Computed values

Q: What does DFT (PBEsol) give for a neutral Ti vacancy (site 3 of 3) in HfTi3O8 (space group P2) (24-atom cell, from the pure elements)?
A: The E_form is 16.23 eV.

Task: estimate the MACE-MPA-0 (machine-learned potential) result for a neutral missing aluminum atom (site 2 of 4) in ordered In0.5Al0.5P (space group R3m) (48-atom supercell, elemental reference states).
Answer: E_form 3.79 eV

Q: What does DFT-LDA give for a neutral As interstitial in GaAlPAs (space group Pmm2) (32-atom cell, from the pure elements) (remark: doubtful: it includes the strain energy of another functional's geometry)?
A: The E_form is 3.28 eV.

Task: estimate the DFT (r2SCAN) result for a neutral helium interstitial defect in ordered Na0.5Li0.5TaO3 (space group R3) (40-atom supercell, elemental reference states).
Answer: E_form 1.06 eV

Task: estimate the MACE-MPA-0 (machine-learned potential) result for a neutral missing nitrogen atom (site 1 of 2) in ordered Ga0.5Al0.5N (space group Pmc21) (32-atom supercell, elemental reference states).
Answer: E_form 4.37 eV

Q: What does DFT (PBEsol) give for a neutral Ti vacancy in HfTi2N3 (space group I4/mmm) (30-atom cell, from the pure elements)?
A: The E_form is 2.94 eV.

Task: estimate the DFT-LDA result for a neutral scandium antisite on the germanium site in Sc2Ge2Te5 (space group P-3m1) (36-atom supercell, elemental reference states) (remark: doubtful: it includes the strain energy of another functional's geometry).
Answer: E_form -2.12 eV

Q: What does optB88-vdW give for a neutral missing oxygen atom (next to 2 Ir and 1 Nb) in NbWIr2O8 (space group Cmmm) (24-atom supercell, elemental reference states) (remark: doubtful: it includes the strain energy of another functional's geometry)?
A: The E_form is 3.95 eV.

Q: What does DFT (PBEsol) give for a neutral gallium interstitial in ordered In0.5Ga0.25Al0.25As (space group P-42m) (32-atom supercell, elemental reference states) (remark: doubtful: it includes the strain energy of another functional's geometry)?
A: The E_form is 2.01 eV.

Task: estimate the MACE-MPA-0 (machine-learned potential) result for a neutral Pt interstitial in PtPdTe4 (space group P2/m) (24-atom cell, from the pure elements).
Answer: E_form 0.01 eV

Task: estimate the SevenNet-0 (machine-learned potential) result for a neutral missing scandium atom in YScCo4B4 (space group P4/mmm) (40-atom supercell, elemental reference states).
Answer: E_form 4.36 eV

Q: What does DFT (r2SCAN) give for a neutral Ge-on-V antisite in VWGe2Si2 (space group Amm2) (36-atom cell, from the pure elements)?
A: The E_form is 4.55 eV.

Q: What does SevenNet-l3i5 (machine-learned potential) give for a neutral selenium antisite on the sulfur site (site 3 of 3) in ordered ZnS0.6Se0.2Te0.2 (space group Cm) (30-atom supercell, elemental reference states)?
A: The E_form is 0.11 eV.

Q: What does DFT (r2SCAN) give for a neutral missing molybdenum atom in NbMoS2Se2 (space group P-6m2) (24-atom supercell, elemental reference states) (remark: doubtful: it includes the strain energy of another functional's geometry)?
A: The E_form is 5.38 eV.

Q: What does PBE+D3(BJ) give for a neutral missing tellurium atom (site 5 of 6) in BiSb5Se3Te6 (space group Cm) (45-atom supercell, elemental reference states)?
A: The E_form is 1.69 eV.

Task: estimate the DFT (PBE) result for a neutral chromium antisite on the niobium site in C15 NbCr2 (24-atom supercell, Nb-rich conditions).
Answer: E_form 1.14 eV